Computed values

1. Nb2TaV2Al [No. 12]: SCAN (remark: doubtful: it includes the strain energy of another functional's geometry) enthalpy of mixing ΔH_mix from the R-3m end members Nb2V3Al and Nb2Ta3Al -7.200 meV per atom
2. Sr3MgIn2, slab cut parallel to the (110) plane, about 9 Å thick, with Cd for the outermost In: PBEsol (remark: doubtful) electronic DOS in a window of about ±0.2 eV centered on the Fermi energy 0.920 states/eV per atom